formula  symmetry  theory  result
CaAu2Zn2Ga  No. 164  r2SCAN meta-GGA  average Bader volume per Ca atom 13.9 Å3; average Bader volume per Au atom 26.8 Å3; average Bader volume per Zn atom 15.4 Å3; average Bader volume per Ga atom 16.1 Å3
TbRu3B2  No. 191  r2SCAN meta-GGA  bulk modulus K 237 GPa